DFT results

r2SCAN+rVV10 run on (Mg, Zr)-codoped w-AlN with Mg on 16.7% and Zr on 16.7% of cation sites, film orientation (0001), 0% biaxial strain, Al₃₂Mg₈Zr₈N₄₈ simulation cell, one quasi-random structure finished: mean net Bader charge of Al = 2.49 e, mean net Bader charge of Mg = 1.69 e, mean net Bader charge of Zr = 2.29 e, mean net Bader charge of N = -2.33 e
DFT-HSE06 run on diamond-cubic Ge, Br_Ge center, net charge +1 e (remark: rough, as its electronic state depends on the k-points; rough, as an atom is too loosely held to be harmonic) finished: radial force constant kr between Br and each of its 4 nearest Ge neighbours = 0.7 eV/Å²
vdW-DF2 run on WOCl₄ on an initially clean (100) surface of TiN, 0.86 intact molecules per nm² (remark: the same calculation in r2SCAN+rVV10 missed its lab check) finished: Ead (negative values indicate attraction to the surface) = -3.89 eV
r2SCAN molecular dynamics run on clean Si(100)-p(2×2) buckled-dimer surface after addition of 5.1 H atoms per nm², recoil ejection of SiH from the surface, SiH with 3 Si-Si bonds to the surface given a translational kick straight out along the normal, its Si starting 1.39 Å under the highest atom, in a 1.18 nm² cell at 0 K (remark: this method missed its lab check on differences between elements' cohesive energies) finished: threshold recoil energy = 9.52 eV, Eth(recoil)/E_removal(frozen atoms) = 1.37
HSE06 on r2SCAN geometries run on indium gallium oxide (amorphous, 1 In per 1 Ga), O atom (bonded to 3 In and 1 Ga; 3.48 Å from the defect) at interstitial H (charge -1; as a hydroxyl; nearest metals Ga at 2.6 Å, In at 2.6 Å, In at 2.6 Å, In at 2.7 Å and In at 3.2 Å) (remark: such values missed their lab check; a learned potential made the glass; it may ionize in a larger cell; metals trap two of the electrons, and in HSE06 such forms are almost never as stable as charge +1) finished: ¹⁷O quadrupole coupling constant (C_Q) = 3.06 MHz
DFT-r2SCAN run on Ru [P6₃/mmc], freestanding (101̄0) thin film (t = 0.47 nm), N = 4 atomic layers, both surfaces ending in Ru, truncated 0.78 Å above the next plane, T = 300 K, J ∥ [12̄10], atomic-sphere-projected weights finished: ballistic conductance projected onto layer 1 from the top, normalized to the total = 24.5 %, ballistic conductance projected onto layer 2 from the top, normalized to the total = 25.5 %
DFT-HSE06 run on polar o-HfO₂ co-doped on the cation sublattice with Gd (6.25%) and Ta (6.25%), fully relaxed (zero stress), one Hf₂₈Gd₂Ta₂O₆₄ SQS realization, single ferroelectric domain, Voigt axes 1 ∥ long lattice vector and 3 ∥ P counted from fluorite (remark: not checked against measurements) finished: elastic constant C11 = 358 GPa, elastic constant C22 = 411 GPa, elastic constant C33 = 401 GPa, elastic constant C23 = 131 GPa, elastic constant C13 = 103 GPa, elastic constant C12 = 138 GPa
harmonic transition-state theory on RPBE//rev-vdW-DF2 run on reaction Al(N(CH3)2)(Cp)* → Al(N(CH3)2)* + (Cp)* on Al-terminated θ-CuAl2(001) finished: log10(k1/s⁻¹), forward step, T = 200 °C = 5.6, log10(k1/s⁻¹), forward step, T = 300 °C = 6.8, log10(k1/s⁻¹), forward step, T = 400 °C = 7.6, log10 of the backward rate constant in site⁻¹ s⁻¹ at 300 °C and unit coverages = 8.4
transition-state theory on rev-vdW-DF2//r2SCAN+rVV10 run on model ruthenium native oxide, disordered RuO₂ on Ru(0001), OH density 3.8 per nm², reaction [C2H3O2]* + HfCl4 → Cl* + [C2H3O2]HfCl3* at a full inhibitor layer of acetic acid (bound by AcOH + OH* → C2H3O2* + H2O; 3.8 per nm²), lateral cell area 1.57 nm², under 10 Pa of gas (remark: not checked against measurements; from a constrained structure, not a true saddle; its electronic state is in doubt; one patch of a glass that a learned potential made; with estimated vibrations) finished: log10[k(250 °C)/s⁻¹] for the adsorbed precursor state reacting = -5.8
DFT-HSE06 run on tetragonal BaTiO₃ [P4mm], Y_Ti center (remark: the perfect host is probably unstable at 0 K) finished: Y–O nearest-neighbour bond length for charge 0 = 2.17 Å, magnitude of the Y displacement from its lattice site for defect charge 0 = 0.09 Å, Y–O nearest-neighbour bond length for charge -1 = 2.17 Å, magnitude of the Y displacement from its lattice site for defect charge -1 = 0.09 Å
harmonic transition-state theory on r2SCAN+rVV10//rev-vdW-DF2 run on loss of one I atom from adsorbed SiFI₃ to the surface, forming SiFI₂* and I*, on Si-terminated TaSi₂(101̄2) (remark: the same calculation in rev-vdW-DF2 missed its lab check on barriers) finished: log10(k1/s⁻¹), forward step, T = 200 °C = 10.3, log10(k1/s⁻¹), forward step, T = 300 °C = 10.7, log10(k1/s⁻¹), forward step, T = 400 °C = 11.0, log10 of the reaction probability per incident gas molecule at 300 °C = -1.4
HSE06 on r2SCAN geometries run on InGaZnO₄ with an amorphous structure, metal atom (of those within 4 Å) whose 1s level changes most at an O vacancy (charge +2) (remark: such values missed their lab check, which had only other elements; a learned potential made the glass; some sites include a lasting rearrangement of the glass) finished: mean absolute ¹¹⁵In NQCC (C_Q) for 21 sites occupied by In = 279 MHz, minimum magnitude of the ¹¹⁵In quadrupolar coupling constant C_Q over 21 In sites = 146 MHz, upper end of the range of ¹¹⁵In C_Q magnitudes at 21 indium sites = 420 MHz, 1σ spread in the magnitude of C_Q(¹¹⁵In) across 21 In sites = 90 MHz, 8-site mean of the magnitude of C_Q = eQV_zz/h for In-115 bound to 4 O = 325 MHz, 13-site mean of the magnitude of C_Q = eQV_zz/h for In-115 bound to 5 O = 251 MHz
DFT-r2SCAN run on indium gallium oxide (amorphous, 1 In per 2 Ga), Ga atom (bonded to 4 O at 1.82 to 1.85 Å), non-defective cell, melt-quench realization 2 (remark: such values missed their lab check; a learned potential made the glass) finished: ⁷¹Ga quadrupolar coupling constant C_Q = -11.4 MHz, asymmetry parameter η of the electric field gradient tensor = 0.39
optB88-vdW//rev-vdW-DF2 run on elementary step MoCl₅* + H* ⟶ MoCl₄* + HCl* on H-precovered Mo(110) at 10.7 H per nm², in-plane cell area 1.12 nm² (remark: the same calculation in rev-vdW-DF2 missed its lab check on clean surfaces' barriers; the layer rearranges into a higher form than its reference, and a lower one may exist; an adsorbed state may be short-lived; it may split as it lands; a ligand has nearly left the adsorbed molecule; only an estimate, as no saddle converged) finished: activation energy Ea (reference: reactants adsorbed separately) = 1.70 eV
r2SCAN-D4//ωB97X-D3(BJ) run on the gas-phase ion-pair formation e⁻ + BCl2(NHMe) → BCl(NHMe)⁺ + Cl⁻ + e⁻ (remark: not checked against measurements) finished: thermochemical onset at 0 K = 8.22 eV
DFT (LDA) run on 8-formula-unit SrTiO₃ perovskite supercell with 3 Ca substituted for Sr, single SQS, zero stress, space group Pm, pseudocubic axes a ≤ b ≤ c (remark: the same calculation in PBEsol on the r2SCAN+rVV10 structure missed its lab check) finished: ε∞ along a = 6.29, ε^∞_bb = 6.19, ε∞ along c = 6.31
HSE06//r2SCAN+rVV10 run on initially bare Si0.5Ge0.5(100), with buckled dimers (p(2×2)), after adsorbing 1.6 Br per nm², removal of one surface atom as SiBr(g), surface area of 1.23 nm² per cell (remark: not checked against measurements; an upper bound; one random arrangement of the alloy) finished: lowest removal energy found among the sites, with any ligands supplied by the surface = 4.77 eV
DFT-r2SCAN run on indium zinc oxide (amorphous, 5 In per 1 Zn), O atom (bonded to 3 In; 3.01 Å from the defect) at an O vacancy holding one H (charge -1; as H on metal; the missing O was bonded to 3 In; nearest metals In at 1.9 Å, In at 2.0 Å, In at 2.4 Å, In at 2.7 Å and Zn at 4.0 Å) (remark: such values missed their lab check; a learned potential made the glass; the structure isn't a minimum in HSE06; it may ionize in a larger cell; metals trap two of the electrons, and in HSE06 such forms are almost never as stable as charge +1) finished: ¹⁷O quadrupole coupling constant (C_Q) = 4.29 MHz, asymmetry parameter η of the electric field gradient tensor = 0.22
PBEsol ΔSCF on r2SCAN geometries run on 2H-MoS2 [P63/mmc], P on S's site next to interstitial H, 2H polytype, at the measured lattice, charge 0, atom: S with 3 Mo at 2.40 Å, 4.4 Å from the defect (remark: such values missed their lab check, which had only other elements) finished: S 2p core-level shift (CLS) referenced to the ideal bulk crystal = -0.07 eV
DFT-HSE06 run on V_O with added S near the a-Al₂O₃/a-InGa₃Zn₂O₈ interface, 0.3 angstroms inside the InGa₃Zn₂O₈ (amorphous) from interface 1 (remark: one site in one model; a metastable level; the glass itself may hold the carrier; includes a wider rearrangement of the stack; this method missed its lab check) finished: +2/+1 trap level above the valence band edge of amorphous InGa₃Zn₂O₈ = 2.45 eV
HSE06 at r2SCAN's lattice run on monoclinic HfO₂ [P2₁/c], Sn_Hf-Oᵢ, charge +2, C1 symmetry, local vibrational mode: the only one (remark: its lab check passed, but had no case like this; may lie within the host's longitudinal optical band) finished: harmonic vibrational frequency = 960 cm^-1
HSE06-D3(BJ)//r2SCAN+rVV10 run on amorphous Si₃N₄ with surface densities of 4.3 NH₂ and 4.3 NH per nm², bis(ethylcyclopentadienyl)ruthenium adsorbed on a full inhibitor layer of butylamine (bound by BuNH2 → C4H11N*; 1.7 per nm²), less one molecule per cell,, A = 1.16 nm² per cell (remark: not checked against measurements; one patch of a glass that a learned potential made; the slab has a lower form) finished: non-dissociative adsorption energy (negative if bound) = -1.13 eV
r2SCAN+rVV10//rev-vdW-DF2 run on H–N bond scission of NH* to H* + N* over the Si termination of Mo₅Si₃(110) (remark: the same calculation in rev-vdW-DF2 missed its lab check) finished: reaction barrier measured from the adsorbed reactant = 1.63 eV
RPBE//r2SCAN+rVV10 run on N-covered Cu(110) at a coverage of 8.4 N atoms/nm², starting from the clean surface, reaction N(g) → N(surface), surface area of 0.72 nm² per cell (remark: r2SCAN+rVV10 missed its lab check; a rebuilt layer, which a real surface needn't reach) finished: mean reaction energy between zero coverage and this coverage = -3.98 eV